| Crystal | System | Theory | Remark | Result |
|---|---|---|---|---|
| gas-phase reaction HfI4 + Si(OH)(CH3)(OSiH3)2 → Hf(OSi(CH3)(OSiH3)2)I3 + HI | second reactant: a molecular model of a silanol beside a methyl; surface modeled: a low-k organosilicate | ωB97X-D3(BJ) | another of the model's groups binds in the highest saddle, which may lie too low | entropy of activation at 298 K and 1 bar (singlet pathway, from separated reactants) -209.8 J/(mol K); ΔZPE‡ (singlet, relative to separated reactants) -8.7 kJ/mol |
| gas-phase ligand exchange Ta((CH3)3CN)(N(CH3)2)3 + Si2H6 → TaH((CH3)3CN)(N(CH3)2)2 + CH3N(CH3)SiH2SiH3 | - | ωB97X-D3(BJ) | - | entropy of activation at 298 K and 1 bar (singlet pathway, from separated reactants) -208.1 J/(mol K); ΔZPE‡ (singlet, relative to separated reactants) 13.6 kJ/mol |
| gas-phase reaction MoOCl4 + cyclo[OSiH2OSiH2OSiH2] → MoO(OSiH2OSiH2OSiH2Cl)Cl3 | second reactant: a molecular model of a siloxane ring of three Si; surface modeled: silica | ωB97X-D3(BJ) | - | entropy of activation at 298 K and 1 bar (singlet pathway, from separated reactants) -180.9 J/(mol K); ΔZPE‡ (singlet, relative to separated reactants) 3.2 kJ/mol |
| the gas-phase oxidative addition Ru(C2H5)Cp(CO) + HCl → RuH(C2H5)CpCl(CO) | - | ωB97X-D3(BJ) | - | entropy of activation at 298 K and 1 bar (singlet pathway, from separated reactants) -123.6 J/(mol K); ΔZPE‡ (singlet, relative to separated reactants) 4.7 kJ/mol |
| reaction BCl3(g) + SiH4(g) → BCl2SiH3(g) + HCl(g) | - | ωB97X-D3(BJ) | - | entropy of activation at 298 K and 1 bar (singlet pathway, from separated reactants) -126.2 J/(mol K); ΔZPE‡ (singlet, relative to separated reactants) -1.3 kJ/mol |
| the gas-phase oxidative addition RuCl2(CO)2 + NH3 → RuH(NH2)Cl2(CO)2 | - | ωB97X-D3(BJ) | - | entropy of activation at 298 K and 1 bar (singlet pathway, from separated reactants) -156.0 J/(mol K); ΔZPE‡ (singlet, relative to separated reactants) -0.2 kJ/mol |
| formation of Al(CH2)(CH3)Cl and HCl from Al(CH3)2Cl and a free Cl atom via gas-phase abstraction | - | ωB97X-D3(BJ) | - | Δ‡S at 298 K and 1 bar (doublet PES, referenced to separated reactants) -120.7 J/(mol K); change in zero-point energy on going from the free reactants to the doublet transition state -13.4 kJ/mol |
| gas-phase reaction Ru(chd)(CO)2 + Si(NH2)(OSiH3)3 → RuH(NHSi(OSiH3)3)(chd)(CO)2 | second reactant: a molecular model of an amino group on oxide; surface modeled: silicon oxynitride; chd: 1,3-cyclohexadiene | ωB97X-D3(BJ) | - | entropy of activation at 298 K and 1 bar (singlet pathway, from separated reactants) -221.7 J/(mol K); ΔZPE‡ (singlet, relative to separated reactants) -5.7 kJ/mol |
| gas-phase ligand exchange SiH3N(CH3)2 + SiH3N(CH3)2 → SiH2(N(CH3)2)2 + SiH4 | - | ωB97X-D3(BJ) | - | entropy of activation at 298 K and 1 bar (singlet pathway, from separated reactants) -202.4 J/(mol K); ΔZPE‡ (singlet, relative to separated reactants) 9.5 kJ/mol |
| gas-phase reaction HF + Si(NH2)(OSiH3)3 → NH3 + SiF(OSiH3)3 | second reactant: a molecular model of an amino group on oxide; surface modeled: silicon oxynitride | ωB97X-D3(BJ) | - | entropy of activation at 298 K and 1 bar (singlet pathway, from separated reactants) -179.2 J/(mol K); ΔZPE‡ (singlet, relative to separated reactants) 16.1 kJ/mol |
| oxidative addition W(CO)5(g) + HCl(g) → WHCl(CO)5(g) | - | ωB97X-D3(BJ) | - | entropy of activation at 298 K and 1 bar (singlet pathway, from separated reactants) -131.6 J/(mol K); ΔZPE‡ (singlet, relative to separated reactants) -2.0 kJ/mol |
| gas-phase reaction Mo(N(CH3)2)4 + SiH3OH → Mo(N(CH3)2)3(OSiH3) + HN(CH3)2 | second reactant: a molecular model of a lone silanol, in its smallest model; surface modeled: silica | ωB97X-D3(BJ) | - | entropy of activation at 298 K and 1 bar (singlet pathway, from separated reactants) -173.0 J/(mol K); ΔZPE‡ (singlet, relative to separated reactants) 1.1 kJ/mol |
| gas-phase reaction MoOF4 + HOSiH2OSiH2OH → MoO(OSiH2OSiH2OH)F3 + HF | path: proton relay through the neighboring OH; second reactant: a molecular model of a pair of neighbouring silanols; surface modeled: silica | ωB97X-D3(BJ) | - | entropy of activation at 298 K and 1 bar (singlet pathway, from separated reactants) -213.5 J/(mol K); ΔZPE‡ (singlet, relative to separated reactants) -2.1 kJ/mol |
| oxidative addition RhH(CO)3(g) + H2O(g) → RhH2(OH)(CO)3(g) | - | ωB97X-D3(BJ) | - | entropy of activation at 298 K and 1 bar (singlet pathway, from separated reactants) -140.0 J/(mol K); ΔZPE‡ (singlet, relative to separated reactants) -1.1 kJ/mol |
| the gas-phase oxidative addition CuCl + H2O → CuH(OH)Cl | - | ωB97X-D3(BJ) | - | entropy of activation at 298 K and 1 bar relative to the separated reactants on the triplet path -109.3 J/(mol K); ZPE term in the triplet-channel enthalpy barrier referenced to infinitely separated reactants -12.1 kJ/mol |
| SiH2Cl2 oxidative addition at the iridium center of Ir(acac)(CO)2 yielding IrH(SiHCl2)(acac)(CO)2 in the gas phase | acac: acetylacetonate | ωB97X-D3(BJ) | - | entropy of activation at 298 K and 1 bar (singlet pathway, from separated reactants) -172.5 J/(mol K); ΔZPE‡ (singlet, relative to separated reactants) 0.5 kJ/mol |
| gas-phase protolysis Si(CH3)3(N(CH3)2) + HCOOH → Si(CH3)3(OCHO) + HN(CH3)2 | - | ωB97X-D3(BJ) | - | entropy of activation at 298 K and 1 bar (singlet pathway, from separated reactants) -196.2 J/(mol K); ΔZPE‡ (singlet, relative to separated reactants) 13.0 kJ/mol |
| gas-phase ligand-exchange reaction SiH(CH3)3 + SiH2Cl2 → SiCl(CH3)3 + SiH3Cl | - | ωB97X-D3(BJ) | - | entropy of activation at 298 K and 1 bar (singlet pathway, from separated reactants) -160.8 J/(mol K); ΔZPE‡ (singlet, relative to separated reactants) 4.1 kJ/mol |
| the gas-phase abstraction SiH3N(CH3)2 + CH3 → SiH3N(CH2)(CH3) + CH4 | - | ωB97X-D3(BJ) | - | Δ‡S at 298 K and 1 bar (doublet PES, referenced to separated reactants) -127.3 J/(mol K); change in zero-point energy on going from the free reactants to the doublet transition state -2.5 kJ/mol |
| oxidative addition RhCl(CO)(g) + CH3OH(g) → RhH(CH3O)Cl(CO)(g) | - | ωB97X-D3(BJ) | - | entropy of activation at 298 K and 1 bar (singlet pathway, from separated reactants) -162.5 J/(mol K); ΔZPE‡ (singlet, relative to separated reactants) -6.5 kJ/mol |
| gas-phase reaction Ru(EtCp)(dmpd) + Si(NH2)4 → Ru(NHSi(NH2)3)(dmpd) + EtCpH | second reactant: a molecular model of an amino group; surface modeled: silicon nitride; EtCpH: 1-ethylcyclopentadiene, dmpd: 2,4-dimethylpentadienyl | ωB97X-D3(BJ) | another of the model's groups binds in the highest saddle, which may lie too low | entropy of activation at 298 K and 1 bar (singlet pathway, from separated reactants) -201.7 J/(mol K); ΔZPE‡ (singlet, relative to separated reactants) -5.6 kJ/mol |
| the gas-phase addition VOCl3 + HCl → V(OH)Cl4 | - | ωB97X-D3(BJ) | - | entropy of activation at 298 K and 1 bar (singlet pathway, from separated reactants) -143.1 J/(mol K); ΔZPE‡ (singlet, relative to separated reactants) 0.8 kJ/mol |
| the gas-phase reaction HfCpCl3 + SiH(OSiH3)3 → HfHCl3 + Si(OSiH3)3(cyclo[CHCHCHCHCH]) | second reactant: a molecular model of a hydride; surface modeled: silica | ωB97X-D3(BJ) | another of the model's groups binds in the highest saddle, which may lie too low | entropy of activation at 298 K and 1 bar (singlet pathway, from separated reactants) -225.0 J/(mol K); ΔZPE‡ (singlet, relative to separated reactants) 2.5 kJ/mol |
| gas-phase ligand-exchange reaction MoF6 + Al(CH3)3 → Mo(CH3)F5 + Al(CH3)2F | - | ωB97X-D3(BJ) | - | entropy of activation at 298 K and 1 bar (singlet pathway, from separated reactants) -164.2 J/(mol K); ΔZPE‡ (singlet, relative to separated reactants) 6.6 kJ/mol |